1. Al1 Os1 [Pm-3m, #221], bound B–vacancy pair, with the vacancy on the Os site,, B coordinated by 7 Os and 1 Al, one Al displaced from its lattice site onto the Os sublattice: r2SCAN meta-GGA vibrational energy ħω of B in the fixed host (lowest of three modes) 26 meV, vibrational energy ħω of B in the fixed host (middle of three modes) 26 meV, vibrational energy ħω of B in the fixed host (highest of three modes) 50 meV